Calculations on an O atom (in C3CoNO4; bonded to C; O-C 1.17 Å) of reacted Co(CO)3(NO) (split into C2CoNO3 (on Ir) and CO (on Ir and O)) on Ir(111), with a quarter layer of O in fcc hollows (2×2) (coverage 0.98 per nm²) with r2SCAN on r2SCAN+rVV10 geometries (remark: other products may be lower) yield an atoms-in-molecules (AIM) charge on O in the ground state of -1.11 e, a Bader charge on core-ionised O, counting the hole's positive charge of -0.72 e and a Bader electron gain ΔN of the adsorbate in response to core ionization (overestimates the transferred charge) of 0.86. Calculations on N on O's site near the interface of amorphous HfO2 on amorphous InGa3Zn2O8 (5.5 Å into the amorphous HfO2 from interface 1, at a site bonded to 4 Hf, Fermi level at the VBM of amorphous InGa3Zn2O8, against N2 molecules and O2 molecules) with hybrid DFT (HSE06) (remark: one site in one model; includes a wider rearrangement of the stack; not converged with the cell's size; not checked against measurements) yield a formation energy, charge state +5 of -7.17 eV and a formation energy, charge state +4 of -5.12 eV. Calculations on a Zn atom (bonded to 4 O; 3.38 Å from the defect) at interstitial H (charge -1; as H on metal; nearest metals Zn at 1.7 Å, Ga at 1.7 Å, Ga at 2.7 Å, Zn at 2.8 Å and Zn at 3.1 Å) in a-GaZnO (Ga:Zn = 1:2) with DFT (r2SCAN) (remark: not checked against measurements; a learned potential made the glass; usually not the lowest form at this charge; without the cell's charged background, about 0.2 eV higher per unit of positive charge; with the core hole its sign may differ) yield an initial-state Zn 1s core-level shift (CLS) from the mean Zn binding energy in the defect-free film of -0.42 eV and an initial-state Zn 1s core-level binding energy shift relative to the same atom in the defect-free structure of 0.00 eV. With r2SCAN with semicore states, we obtain for a Ga atom (bonded to 4 O at 1.81 to 1.89 Å) in amorphous In-Ga-Zn oxide (In:Ga:Zn = 1:4:1) (defect-free, quenched sample 6) (remark: such values missed their lab check; a learned potential made the glass) a ⁷¹Ga quadrupole coupling constant (C_Q) of -12.4 MHz. With r2SCAN+rVV10, we obtain for single Cd atom on freestanding 1T-HfS2 monolayer with two S vacancies at nearest sites on opposite faces (remark: not checked against measurements) an energy barrier for passing through the monolayer from the landing site of 1.95 eV. Calculations on SiH3(ads) on Rh(111) at a preadsorbed hfac coverage of 1.3 nm⁻² (1.57 nm² cell, hfac: hexafluoroacetylacetonate) with optB88-vdW//rev-vdW-DF2 (remark: the same calculation in rev-vdW-DF2 missed its lab check on clean surfaces) yield a formation energy relative to SiH4(g) and H2(g) of -2.21 eV. Calculations on interstitial Fe in wurtzite GaN (P63mc) (charge +2, 4 unpaired electrons) with HSE06 (partly with r2SCAN force constants) + T-matrix (remark: not checked against measurements; the defect's scattering is probably a little low; a charged defect's resonance can depend on the cell's size; leaves out scattering by the defect's spin or reorientation; the force constants are rough) yield a lowest resonance frequency in phonon scattering from the phase shifts, including broad resonances of 2.6 THz. With DFT (r2SCAN), we obtain for O interstitial near the amorphous SiO2/amorphous InGaZnO4 interface (a-InGaZnO4, distance to interface 1: 4.7 Å, bonded neighbors at q = +2: 1 In, 1 O, 1 Zn, at q = -2: 1 Ga, 1 In, 1 Zn) (remark: one site in one model; a metastable level in HSE06; the glass itself may hold the carrier; not converged with the cell's size; the same calculation in HSE06 missed its lab check) a (0/-1) charge transition level above the VBM of amorphous InGaZnO4 of 1.28 eV and a (-1/-2) charge transition level above the VBM of amorphous InGaZnO4 of 0.55 eV. With PBEsol on HSE06 geometries, we obtain for N on As's site next to Si on Ga's site in zinc-blende GaAs (F-43m) (charge 0, spin 1/2, about Cs symmetry, nucleus: Ga with 4 As at 2.45 to 2.48 Å, 6.7 Å from the atom with the most spin, mean of 2 alike) (remark: this charge is never the stable one; probably depends on the cell's size) an integrated spin magnetization in the atom's Voronoi volume of 0.012 electrons. With r2SCAN+rVV10, we obtain for a Ta atom (bonded to 5 Cl, and to O of the surface) of intact adsorbed TaCl5 on bare monoclinic HfO2(-111) (coverage 0.76 per nm²) a length of the shortest tantalum–chlorine bond of 2.31 Å, a longest Ta–Cl bond length of 2.50 Å, an interatomic distance of the Ta-O bond (adsorbate to substrate) of 1.88 Å and a height above the topmost non-hydrogen atom of the adsorbate-free surface of 1.9 Å. Calculations on one adsorbed Cu atom on an Ag(100) substrate with DFT (PBEsol) (remark: the same calculation in r2SCAN+rVV10 missed its lab check on barriers) yield an Ea for hopping along the fast-diffusion direction of 0.743 eV and an exchange-mechanism migration barrier of the adatom at the surface of 0.560 eV. Calculations on a Si atom (in a molecule with no bond to the surface; bonded to 3 H and N) of intact adsorbed SiH3(NiPr2) on am-Al2O3 with a surface OH concentration of 7.2 per nm² (surface coverage 0.90 nm⁻²) with PBEsol ΔSCF on r2SCAN+rVV10 geometries (remark: not checked against measurements; one small patch, and a learned potential made the glass; the surface is metastable, as it has a lower form) yield a Si 2p3/2 BE shift from the gas-phase SiH3(NiPr2) value for Si with bonds to 3 H and N of -0.32 eV. With LAK on r2SCAN geometries, we obtain for a Zn atom (bonded to 4 O; 3.90 Å from the defect) at an O vacancy (charge +2; the missing O was bonded to 2 In and 1 Zn; nearest metals In at 2.4 Å, Zn at 2.6 Å, In at 2.8 Å, In at 3.0 Å and In at 3.1 Å) in a-InZnO (In:Zn = 2:1) (remark: such values missed their lab check; a learned potential made the glass; the sign means little, as η is near 1) a C_Q(⁶⁷Zn) of 15.5 MHz. With HSE06-D3(BJ)//r2SCAN+rVV10, we obtain for the etch step (*CH2)SiF(CH3)2 + HF(g) → *CH3 + SiF2(CH3)2(g) (HF breaking the last Si-C back bond) on single-silanol-terminated (101) surface of α-cristobalite SiO2 with a hydroxyl density of 4.9 nm⁻² (lateral cell size: 1.63 nm²) a calculated initial thin-slab band gap including surface states of 7.31 eV, an energy of the highest occupied state of the initial slab, referenced to vacuum of -8.32 eV, an E_LUMO (slab, before reaction, vs. vacuum) of -1.01 eV, a calculated band gap of the thin slab at the transition state, including surface states of 7.52 eV, a calculated HOMO–LUMO gap of the thin slab after the step (including surface states, any gaseous product removed) of 7.57 eV and a highest occupied eigenvalue of the reacted slab, referenced to the vacuum level, with no gas-phase products present of -8.83 eV. With PBEsol ΔSCF on r2SCAN+rVV10 geometries, we obtain for an N atom (in C6H18N3Zr; bonded to 2 C and Zr; one of 2 alike) of the adsorbed product of the step N-Zr(NEtMe)3* + NH3 → N-Zr(NH2)(NEtMe)2* + HNEtMe (earlier: Zr(NEtMe)4 binds at N-H and loses NEtMe as HNEtMe) on NH2- and NH-covered beta-phase Si3N4(0001) (6.0 and 6.0 per nm², respectively) (surface coverage 0.67 nm⁻²) (remark: its lab check passed, but had no case like this; the product may have lower forms) a N 1s BE (vs. E_vac of the adsorbate-free surface, one-point calibration to experiment) of 401.27 eV and a ΔEB(N 1s) relative to the substrate line of 0.72 eV. With harmonic transition-state theory on RPBE//rev-vdW-DF2, we obtain for the reaction Ti(CH2)(CH3)* → Ti(CH3)* + CH2* on Si/Ti-terminated Ti5Si3(0001) (remark: the program warned about an electronic state) a log₁₀ of the forward rate constant kf (s⁻¹) at 200 °C of 11.7, a log₁₀ of the forward rate constant kf (s⁻¹) at 300 °C of 11.9, a log₁₀ of the forward rate constant kf (s⁻¹) at 400 °C of 12.0 and a log10 of the reverse reaction rate per site in s⁻¹ at unit coverages and 300 °C of 9.8.